Compound; Case; Functional; Remark; Transition level above valence band of 4H-SiC (+4/+3) [eV]
Si vacancy with added 3 H near the interface of SiO2 on the polar faces of 4H-SiC; 0.7 Å into the 4H-SiC from interface 1, the Si face, (0001), of 4H-SiC against SiO2; TASK; "one site in one model; a metastable level in HSE06; the passivant doesn't stay bonded at the defect; the defect moves or rebonds away from this site; includes a wider rearrangement of the stack; its rebonding leaves an atom further out short of a bond; its depth differs with its charge; the same calculation in HSE06 missed its lab check"; 0.85